{"formula": "TiVPt3Si5", "sg": "P3m1", "case": "Ag substituting for Pt (site 3 of 3), 1 in 9", "xc": "r²SCAN", "lattice constant a [Å]": 3.883, "lattice constant c [Å]": 12.66, "mean distance from the doped site to its 8 nearest neighbours [Å]": 2.579, "change in volume per atom [%]": 1.227}
{"formula": "In2Ga3Al2N7", "sg": "Cm", "case": "Si substituting for Ga (site 3 of 3), 11.1% Si", "xc": "r²SCAN", "lattice constant a [Å]": 10.78, "lattice constant b [Å]": 3.237, "lattice constant c [Å]": 9.766, "mean distance from the doped site to its 4 nearest neighbours [Å]": 1.790, "change in volume per atom [%]": -0.369}
{"formula": "Al2NiIr2MnZr2", "sg": "No. 115", "case": "Ta substituting for Zr (Ta_Zr), site fraction 1/8", "xc": "r²SCAN", "lattice constant a [Å]": 4.372, "lattice constant c [Å]": 6.229, "mean distance from the doped site to its 8 nearest neighbours [Å]": 2.619, "change in volume per atom [%]": -0.690}
{"formula": "SnNaF2Cl", "sg": "No. 11", "xc": "PBEsol", "lattice constant a [Å]": 6.193, "lattice constant b [Å]": 3.966, "lattice constant c [Å]": 7.888, "density [g/cm³]": 3.758, "mean distance to the nearest neighbour [Å]": 2.311, "β of the conventional cell [°]": 101.1}